Computed values

With PBE, we obtain for Rb2Na8O5 in I4/mmm a modulus of elasticity in shear of 21.4 GPa and an elastic modulus (E) of 54 GPa. With r²SCAN+rVV10, we obtain for Al₃AsO₆ in R3̄, No. 148 a modulus of elasticity in shear of 50 GPa and an elastic modulus (E) of 125 GPa. With r²SCAN, we obtain for platinum germanide (Pt₃Ge) in I4/mcm, No. 140 a modulus of elasticity in shear of 27 GPa and an elastic modulus (E) of 78 GPa. Calculations on NbPS in Immm, No. 71 with r²SCAN yield a modulus of elasticity in shear of 84.2 GPa and an elastic modulus (E) of 213 GPa. With r²SCAN, we obtain for half-Heusler ScAuSn in F4̄3m, No. 216 a modulus of elasticity in shear of 51 GPa and an elastic modulus (E) of 131 GPa. Calculations on intermetallic Sc₂IrGa₈ in P4/mmm, No. 123 (without spin polarization) with r²SCAN yield a modulus of elasticity in shear of 40 GPa and an elastic modulus (E) of 107 GPa. With PBE, we obtain for magnesium silver germanide (MgAgGe) in F4̄3m, No. 216 (without spin polarization) a modulus of elasticity in shear of 15 GPa and an elastic modulus (E) of 43 GPa. With r²SCAN, we obtain for manganese beryllium germanide (Mn₂Be₃Ge) in P6₃/mmc, No. 194 a modulus of elasticity in shear of 105.9 GPa and an elastic modulus (E) of 239 GPa. Calculations on TiCuSn in P63mc with r²SCAN yield a modulus of elasticity in shear of 56 GPa and an elastic modulus (E) of 144 GPa. With r²SCAN+rVV10, we obtain for rubidium thallium lead fluoride (RbTlPb₂F₆) in Pmc2₁, No. 26 a modulus of elasticity in shear of 9 GPa and an elastic modulus (E) of 24 GPa. Experiment gives ZrO2 (P21/c) a shear modulus of 97 GPa (monoclinic, polycrystal, extrapolated to zero porosity) and a Young's modulus of 250 GPa (monoclinic). Calculations on monoclinic ZrO2 in P21/c with PBE yield a modulus of elasticity in shear of 86 GPa and an elastic modulus (E) of 223 GPa. Calculations on B2 YbMg (without spin polarization) with PBE yield a modulus of elasticity in shear of 16 GPa and an elastic modulus (E) of 40 GPa. With r²SCAN, we obtain for BeAlB2 in R3m a modulus of elasticity in shear of 61 GPa and an elastic modulus (E) of 159 GPa. Calculations on TaH2 in Fm-3m with r²SCAN yield a modulus of elasticity in shear of 77 GPa and an elastic modulus (E) of 206 GPa. With r²SCAN, we obtain for BeB₂C₂ in Pnma, No. 62 a modulus of elasticity in shear of 150 GPa and an elastic modulus (E) of 357 GPa. With PBE, we obtain for erbium iridium boride (ErIr₂B₂) in Fddd, No. 70 a modulus of elasticity in shear of 50.9 GPa and an elastic modulus (E) of 141 GPa. Calculations on LaAuSb in P63/mmc with r²SCAN+rVV10 yield a modulus of elasticity in shear of 39 GPa and an elastic modulus (E) of 99 GPa. With r²SCAN+rVV10, we obtain for CsAuS3 in C2/c a modulus of elasticity in shear of 8 GPa and an elastic modulus (E) of 21 GPa. Calculations on magnesium aluminum titanium nitride (MgAl₂TiN₄) in P3̄m1, No. 164 with r²SCAN yield a modulus of elasticity in shear of 122 GPa and an elastic modulus (E) of 305 GPa. Calculations on intermetallic YZr₂CuGa₂ in Cmcm, No. 63 with r²SCAN yield a modulus of elasticity in shear of 49 GPa and an elastic modulus (E) of 126 GPa. Calculations on scandium cobalt aluminum germanide (Sc₂CoAl₄Ge₂) in I4/mmm, No. 139 with r²SCAN yield a modulus of elasticity in shear of 70.4 GPa and an elastic modulus (E) of 173 GPa. With r²SCAN, we obtain for sodium zinc tungsten oxide (Na₂ZnWO₅) in P4/nmm, No. 129 a modulus of elasticity in shear of 29.2 GPa and an elastic modulus (E) of 78 GPa. With r²SCAN, we obtain for BaCu2 in P6/mmm a modulus of elasticity in shear of 21 GPa and an elastic modulus (E) of 53 GPa. Calculations on intermetallic GdPt₇ in Fm3̄m, No. 225 with PBE yield a modulus of elasticity in shear of 55 GPa and an elastic modulus (E) of 151 GPa. Calculations on cobalt beryllium silicide (CoBeSi) in Pnma, No. 62 with r²SCAN yield a modulus of elasticity in shear of 73 GPa and an elastic modulus (E) of 189 GPa. With r²SCAN, we obtain for Zr₃Ti₃P₂S₄ in P3m1, No. 156 a modulus of elasticity in shear of 92.4 GPa and an elastic modulus (E) of 227 GPa. With r²SCAN, we obtain for vanadium nickel phosphide (VNiP) in P6̄2m, No. 189 (without spin polarization) a modulus of elasticity in shear of 111 GPa and an elastic modulus (E) of 286 GPa. Calculations on Cu₃TeSe₃Cl in R3m, No. 160 with r²SCAN+rVV10 yield a modulus of elasticity in shear of 14 GPa and an elastic modulus (E) of 40 GPa. With PBE, we obtain for TmNi3Be2 in P6/mmm a modulus of elasticity in shear of 81 GPa and an elastic modulus (E) of 205 GPa. With r²SCAN, we obtain for B2 LaMg in Pm-3m a modulus of elasticity in shear of 21 GPa and an elastic modulus (E) of 53 GPa. With r²SCAN, we obtain for Ni3ScO3N in Pm-3m a modulus of elasticity in shear of 104 GPa and an elastic modulus (E) of 269 GPa. Calculations on TlCa₂SbTe₄ in R3m, No. 160 with r²SCAN yield a modulus of elasticity in shear of 18 GPa and an elastic modulus (E) of 44 GPa.